First-principles data

P-421m BaS3(100) on Fm-3m RbBr(100), fit 2 | r2SCAN+rVV10 with HSE06 band edges | valence band offset ΔE$_{v}$ (positive if lower in RbBr): 1.43 eV | conduction band offset ΔE$_{c}$ (positive if lower in RbBr): -1.48 eV
rhombohedral RbSmS$_{2}$(10-14)/hexagonal PrBr$_{3}$(10-10) | r2SCAN+rVV10 with HSE06 band edges (remark: 4f levels left out) | valence band offset ΔE$_{v}$ (positive if lower in PrBr$_{3}$): 1.22 eV | conduction band offset ΔE$_{c}$ (positive if lower in PrBr$_{3}$): -3.2e-05 eV